Computed values

tetragonal TiHfN₂O in I4mm by HLE17 (remark: doubtful) → mh* (harmonic average over directions) 0.607 m0
trigonal Nb₂ScK₃O₈ in P3̄m1 by r2SCAN meta-GGA → mh* (harmonic average over directions) 2.869 m0
orthorhombic ordered AlAs₀.₅Sb₀.₅ in Pmm2 by DFT (PBEsol) → mh* (harmonic average over directions) 0.289 m0, VRH shear modulus G 33.51 GPa, Hill-averaged Young's modulus 85.05 GPa, Hill-averaged Poisson ratio 0.269, empirically estimated Vickers hardness 5.060 GPa
tetragonal SnAlCuS₄ in I4̄ by DFT (PBEsol) → mh* (harmonic average over directions) 0.474 m0, VRH shear modulus G 24.65 GPa, Hill-averaged Young's modulus 62.10 GPa, elastic tensor component C11 62.71 GPa, elastic tensor component C12 29.62 GPa
monoclinic BiYNa₂TeSe₃ in Pm by DFT (PBEsol) (remark: doubtful) → mh* (harmonic average over directions) 0.809 m0
tetragonal CsK₂SbO₄ in I4̄ by r2SCAN meta-GGA (remark: doubtful) → mh* (harmonic average over directions) 3.139 m0
trigonal PbCs₂Cl₆ in P3̄m1 by mBEEF (remark: doubtful) → mh* (harmonic average over directions) 3.198 m0
trigonal ZrGeC₂ in P3m1 by SCAN+rVV10 (remark: doubtful) → mh* (harmonic average over directions) 0.939 m0